- WRuGe2 (Fm-3m): DFT (PBEsol) near-Fermi-level density of states (DOS, window half-width ≈ 0.2 eV) 1.112 states/eV per atom, average v_F 3.559 10⁵ m/s, Hill-averaged shear modulus G_H 47.06 GPa, polycrystalline Young's modulus (Hill) 132.0 GPa, C11 332.7 GPa, C12 170.2 GPa
- Mo2ZrCN2 (No. 156), on the lattice of Hf2ZrCN2: r2SCAN+SOC near-Fermi-level density of states (DOS, window half-width ≈ 0.2 eV) 0.635 states/eV per atom
- SrPd2Si2 (No. 139), on the lattice of SrAg2Si2: DFT (PBEsol) near-Fermi-level density of states (DOS, window half-width ≈ 0.2 eV) 0.540 states/eV per atom
- HfTaN2 (No. 187): r2SCAN meta-GGA near-Fermi-level density of states (DOS, window half-width ≈ 0.2 eV) 0.316 states/eV per atom, average v_F 4.981 10⁵ m/s, direction-averaged Drude plasma frequency 4.472 eV, Drude plasma frequency for light polarized in the basal plane 3.655 eV, free-carrier plasma energy in the c direction 5.769 eV, mean ρ_0 × λ over crystal directions 13.46 10⁻¹⁶ Ω m²
- rock-salt boron phosphide: r2SCAN meta-GGA near-Fermi-level density of states (DOS, window half-width ≈ 0.2 eV) 0.350 states/eV per atom, average v_F 11.70 10⁵ m/s, E − E_ZB 1222 meV per atom
- TaSiC2 (No. 156): DFT (PBE) near-Fermi-level density of states (DOS, window half-width ≈ 0.2 eV) 0.482 states/eV per atom, average v_F 3.322 10⁵ m/s
- monteponite (cadmium oxide), +2.4% uniaxial strain along [111]: DFT (PBE) near-Fermi-level density of states (DOS, window half-width ≈ 0.2 eV) 0.041 states/eV per atom
- delta-tungsten carbide, +3% biaxial strain in the (0001) plane: DFT (PBE) near-Fermi-level density of states (DOS, window half-width ≈ 0.2 eV) 0.172 states/eV per atom, average v_F 4.856 10⁵ m/s, direction-averaged Drude plasma frequency 3.196 eV, Drude plasma frequency for light polarized in the basal plane 3.451 eV, free-carrier plasma energy in the c direction 2.614 eV, mean ρ_0 × λ over crystal directions 24.77 10⁻¹⁶ Ω m²
- Ti3AlC (No. 221), -1.5% biaxial strain in the (001) plane: r2SCAN meta-GGA near-Fermi-level density of states (DOS, window half-width ≈ 0.2 eV) 0.561 states/eV per atom, direction-averaged Drude plasma frequency 3.217 eV, Drude plasma frequency for light polarized in the basal plane 3.107 eV, free-carrier plasma energy in the c direction 3.426 eV, mean ρ_0 × λ over crystal directions 15.86 10⁻¹⁶ Ω m², basal-plane ρλ 16.89 10⁻¹⁶ Ω m²
- TaWMo (No. 156): AM05 near-Fermi-level density of states (DOS, window half-width ≈ 0.2 eV) 0.457 states/eV per atom, average v_F 7.537 10⁵ m/s
- Cu2MoRu (P4/mmm): DFT (PBEsol) near-Fermi-level density of states (DOS, window half-width ≈ 0.2 eV) 0.721 states/eV per atom, average v_F 3.550 10⁵ m/s, Hill-averaged shear modulus G_H 77.30 GPa, polycrystalline Young's modulus (Hill) 208.9 GPa, C11 330.6 GPa, C12 219.7 GPa
- alpha-tin (No. 227), +4.5% biaxial strain in the (001) plane: DFT (PBE) near-Fermi-level density of states (DOS, window half-width ≈ 0.2 eV) 0.143 states/eV per atom, elastic strain energy 22.49 meV per atom, mean in-plane stress (negative in compression) 2.054 GPa